First-principles data

Compound & System & Functional & Remark & Lower bound on log₁₀(r_TiSi$_{2}$(001)/r_SiO$_{2}$) at 150 °C & Lower bound on log₁₀(r_TiSi$_{2}$(001)/r_SiO$_{2}$) at 250 °C & Lower bound on log₁₀(r_TiSi$_{2}$(001)/r_SiO$_{2}$) at 350 °C & Upper limit of the common logarithm of the ratio of the uptake rate on the (001) surface of TiSi$_{2}$ to that on SiO$_{2}$ at 150 °C & Upper limit of the common logarithm of the ratio of the uptake rate on the (001) surface of TiSi$_{2}$ to that on SiO$_{2}$ at 250 °C & Upper limit of the common logarithm of the ratio of the uptake rate on the (001) surface of TiSi$_{2}$ to that on SiO$_{2}$ at 350 °C \\
\hline
bare C54-TiSi2(001) versus amorphous SiO2 with 4.1 OH per nm² & initial uptake of HfCl4 after the inhibitor ethanol (100 Pa; a full layer wherever it stays), precursor at 10 Pa & transition-state theory on rev-vdW-DF2//r2SCAN+rVV10 (no better than guessing on published processes) & this method missed its lab check on sticking probabilities; first steps on ideal surfaces, not a film's selectivity; one patch of a glass that a learned potential made; the limits are for a further step that takes 1 s or no time; the slab has a lower form; this approach missed its lab check on selectivity; uptake on TiSi2(001) is rough & -21.9 & -20.7 & -19.5 & -10.1 & -8.6 & -7.3 \\